At the transition-state theory on HSE06-D3(BJ)//r²SCAN+rVV10 (no better than guessing on published processes) level, the initial uptake of BCl3 with no inhibitor on bare Si0.5Ge0.5(100), with buckled dimers (p(2×2)) versus amorphous SiO2 with 4.1 OH per nm² (precursor gas at 10 Pa) (remark: r2SCAN+rVV10 missed its lab check on sticking probabilities; first steps on ideal surfaces, not a film's selectivity; one patch of a glass that a learned potential made; the limits are for a further step that takes 1 s or no time; the slab has a lower form; this approach missed its lab check on selectivity; uptake on bare SiGe may be too high) shows a lower bound on log10 of the ratio of the uptake rate on bare SiGe to that on SiO₂ at 400 °C of -0.7, a lower bound on log10 of the ratio of the uptake rate on bare SiGe to that on SiO₂ at 500 °C of -2.1, a lower bound on log10 of the ratio of the uptake rate on bare SiGe to that on SiO₂ at 600 °C of -3.2, an upper limit of log10 uptake-rate selectivity for bare SiGe over SiO₂ at 400 °C of 0.8, an upper limit of log10 uptake-rate selectivity for bare SiGe over SiO₂ at 500 °C of 1.1 and an upper limit of log10 uptake-rate selectivity for bare SiGe over SiO₂ at 600 °C of 1.4.